Computed values

transition-state theory on r²SCAN+rVV10 run on clean Ru(0001) surface, reaction Hf(MeCp)2Me(OMe) → C14H19HfO* + H* (by C-H scission; Hf(MeCp)2Me(OMe) = methoxo(methyl)bis(methylcyclopentadienyl)hafnium) at a full inhibitor layer of butanal (bound by butanal → C4H7O* + ½ H2; 3.8 per nm²), less one molecule per cell,, 1.57 nm² supercell, gas pressure 10 Pa (remark: not checked against measurements; with estimated vibrations) finished: Arrhenius activation energy of the surface reaction starting from the adsorbed state at 250 °C = 0.87 eV, log10(ν / s⁻¹) of the reaction out of the adsorbed state at 250 °C = 10.5, log10 of the first-order rate constant for reaction of the adsorbed species, in s⁻¹, at 250 °C = 2.1, log10 of the backward rate constant (s⁻¹) at 250 °C = 7.7, base-10 logarithm of the reactive sticking coefficient, 250 °C = -6.3
transition-state theory on rev-vdW-DF2//r²SCAN+rVV10 run on NH2/NH-terminated amorphous Si3N4 (4.3 NH2/nm², 4.3 NH/nm²), reaction N-H* + Ru(tmm)(CO)3 → N-Ru(CO)3(tmm·H)* (Ru(tmm)(CO)3 = tricarbonyl(trimethylenemethane)ruthenium) at a full inhibitor layer of butylamine (bound by BuNH2 → C4H11N*; 1.7 per nm²), 1.16 nm² supercell, gas pressure 10 Pa (remark: not checked against measurements; a higher saddle may lie on the way; an unconfirmed saddle; its edge-sharing tetrahedra may be unusually reactive; one patch of a glass that a learned potential made; the slab has a lower form; with estimated vibrations) finished: Arrhenius activation energy of the surface reaction starting from the adsorbed state at 250 °C = 1.26 eV, log10 of the first-order rate constant for reaction of the adsorbed species, in s⁻¹, at 250 °C = 0.2, log10 of forward reaction events per site per second at 250 °C, disregarding the reverse reaction = -7.8
transition-state theory on r²SCAN+rVV10 run on methylated a-SiO2 representing SiOCH, with surface densities of 2.8 nm⁻² for Si-CH3 and 1.4 nm⁻² for OH, reaction [C4H11O3Si]* + Ru(tmm)(CO)3 → [C4H11O3Si]Ru(tmm)(CO)2* + CO (Ru(tmm)(CO)3 = tricarbonyl(trimethylenemethane)ruthenium) at a full inhibitor layer of butyltrihydroxysilane (bound by Si(nBu)(OH)3 → SiC4H11O3* + H*; 2.8 per nm²), 1.45 nm² supercell, gas pressure 10 Pa (remark: not checked against measurements; an unconfirmed saddle; one patch of a glass that a learned potential made; the slab may have a lower form; with estimated vibrations) finished: Arrhenius activation energy of the surface reaction starting from the adsorbed state at 250 °C = 1.89 eV, log10(ν / s⁻¹) of the reaction out of the adsorbed state at 250 °C = 13.1, log10 of the first-order rate constant for reaction of the adsorbed species, in s⁻¹, at 250 °C = -5.1, log10 of the backward rate constant (s⁻¹) at 250 °C = 8.3, base-10 logarithm of the reactive sticking coefficient, 250 °C = -17.8
transition-state theory on rev-vdW-DF2//r²SCAN+rVV10 run on clean W(110) surface, reaction Hf(MeCp)2Me(OMe) → C14H19HfO* + H* (by C-H scission; Hf(MeCp)2Me(OMe) = methoxo(methyl)bis(methylcyclopentadienyl)hafnium) at a full inhibitor layer of butanethiol (bound by BuSH → C4H9* + S* + ½ H2; 2.7 per nm²), 1.48 nm² supercell, gas pressure 10 Pa (remark: not checked against measurements; with estimated vibrations) finished: Arrhenius activation energy of the surface reaction starting from the adsorbed state at 250 °C = 1.09 eV, log10 of the first-order rate constant for reaction of the adsorbed species, in s⁻¹, at 250 °C = 0.2, log10 of the backward rate constant (s⁻¹) at 250 °C = 6.2, base-10 logarithm of the reactive sticking coefficient, 250 °C = -11.8